{"formula": "Ag at the Σ13 (510)[001] symmetric tilt grain boundary in fcc Cu", "case": "substituting for Cu 2.2 Å from the boundary plane, one solute atom per 0.98 nm²", "xc": "r²SCAN", "remark": "this method missed its lab check", "segregation energy from a substitutional site in bulk Cu (negative if bound) [eV]": -0.23}